Compound  Space group  Case  Theory  Result
Sr2Li2BiSbTe6  Pm  1 + 1 superlattice  DFT (r2SCAN)  electron effective mass m* 0.22 m_0
trigonal Cu₂Zn₂Ge  No. 164  -  DFT-PBEsol  formation enthalpy 0.00 eV atom⁻¹
tetragonal FeCo₃Al₂  No. 123  -  DFT-PBEsol  magnetic moment 0.85 μ_B/atom
tetragonal YScAu₂Cd₂  No. 123  1 + 1 superlattice  OFR2  formation enthalpy -0.55 eV atom⁻¹
ZrTiPt2Si4  C2/m  2 + 2 superlattice  DFT (r2SCAN)  volumetric mass density 8.359 g/cm^3; average nearest-neighbor distance 2.448 Å; length of lattice vector a 17.98 Å; lattice constant b 3.674 Å; c lattice constant 7.719 Å; conventional unit-cell parameter β 90.01 degrees
hexagonal Pd₂S  No. 194  -  DFT-PBEsol  formation enthalpy -0.20 eV atom⁻¹
1T-HfTe2  P-3m1  -  r2SCAN+D3(BJ)  formation enthalpy -0.99 eV atom⁻¹
orthorhombic AuCuCoSn  No. 47  -  DFT-PBEsol  compression modulus 163 GPa
InB2  P6/mmm  -  DFT (r2SCAN)  formation enthalpy 0.53 eV atom⁻¹
tetragonal Pd₂AlGa  No. 123  2 + 2 superlattice  hybrid DFT (HSE06)  atomic volume 14.4 Å³ per atom
tetragonal Ag₂ScInS₄  No. 82  1 + 1 superlattice  DFT (r2SCAN)  electron effective mass m* 0.39 m_0
VCoSiGe  Pmm2  1 + 1 superlattice  hybrid DFT (HSE06)  atomic volume 12.6 Å³ per atom